Compound, Symmetry, System, Method, Result
Cu, Fm-3m, "Mn impurity on the (111) surface, unreconstructed, with the A step (close-packed, with a square microfacet), on the vicinal (557) surface with terraces 12.4 Å wide, one Mn per 7.6 Å of step, with Mn as an adatom on the terrace, in an fcc hollow", PBEsol, "Mn site moment, m(Mn) 4.2 Bohr magnetons"
Al, Fm-3m, "Mn-Mn pair (Mn on Al's site), 108-site supercell, 3.96 Å apart, on lattice sites 3.99 Å apart, sharing 4 host neighbours, parallel moments", r2SCAN, "Mn site moment, m(Mn) 3.29 Bohr magnetons"
TiC, Fm-3m, diffusion of interstitial manganese, PBEsol on r2SCAN geometries, local magnetic moment on Mn in the most stable configuration 0.75 Bohr magnetons